Crystal & Space group & Case & Functional & Remark & Result & experimental value \\
\hline
Hf2SSeTe2 & P3m1 & - & LDA & - & D(E) averaged from about 0.4 eV below to about 0.4 eV above E_F 0.211 states/eV per atom & - \\
InGaP2 & P3m1 & (11-20) surface, 8.0 Å film & r²SCAN & - & surface energy σ 0.6 J m⁻² & - \\
hcp In & - & (0001) surface plane, 10.5 Å slab & LDA & - & E_vac − E_F 4.0 eV & In (tetragonal, In type, I4/mmm): work function 4.08 eV \\
ZB GaAs & - & (110) surface plane, 22.0 Å slab & LDA & doubtful: it includes the strain energy of another functional's geometry & surface energy σ 0.8 J m⁻² & surface energy 0.86 J/m² (zinc-blende, (110) face) \\
ZrSn2SSe5 & P3m1 & In substituting for Sn (site 2 of 2), 1 in 8 & r²SCAN+rVV10 & doubtful: it includes the strain energy of another functional's geometry & substitutional energy 0.4 eV & - \\
MgO & - & thin (110)-oriented layer, thickness t ≈ 10 Å & GGA-PBE & - & theoretical direct band gap 2.027 eV & - \\
ordered Ba0.5Sr0.5HfO3 & #65 & - & r²SCAN & - & theoretical bandgap energy 4.2 eV & - \\
HfSr2SiO6 & #225 & (110) surface plane, 5.5 Å slab & HSE06@PBE & - & theoretical bandgap energy 3.0 eV & - \\